formula & system & method & remark & E(+1/-1) − E$_v$, m-HfO$_2$ [eV] \\
\hline
O vacancy with added H near the interface of monoclinic HfO$_2$(001) on amorphous SiO$_2$ & distance to interface 2 = 0.5 Å, in m-HfO$_2$ & TASK & one site in one model; the same calculation in HSE06 missed its lab check & 3.97 \\